DFT results

r2SCAN+rVV10 run on α-cristobalite SiO2(101) with 4.9 single silanols per nm², loss peak (mostly the bend of OH bonded to Hf and Si) in the infrared difference spectrum (after less before, reacting groups only, field normal to the surface, 20 cm-1 line width) of the step O-HfI3* + NH3 → O-HfI2(NH2)* + HI (earlier: HfI4 binds at O-H and loses I as HI), 1.6 nm² cell (remark: such values missed their lab check in r2SCAN+rVV10; the product may have lower forms) finished: harmonic normal-mode frequency = 1148 1/cm